Task: estimate the r²SCAN+rVV10 result for bis(ethylcyclopentadienyl)ruthenium adsorbed on a full inhibitor layer of tris(dimethylamino)(methyl)silane (bound by SiMe(NMe2)3 + H* → SiC5H15N2* + C2H7N; 1.4 per nm²), less one molecule per cell, on a-SiO₂ slab with 4.1 surface OH per nm² (in-plane cell area 1.45 nm²) (remark: not checked against measurements; one patch of a glass that a learned potential made; the slab has a lower form).
Answer: molecular adsorption energy (negative if bound) -1.16 eV

Q: What does r²SCAN+rVV10 give for MoCl5 adsorbed on a full inhibitor layer of pyridine (bound by pyridine → pyridine*; 2.5 per nm²), less one molecule per cell, on bare Ru(0001) (1.57 nm² cell) (remark: not checked against measurements)?
A: The molecular adsorption energy (negative if bound) is -5.99 eV.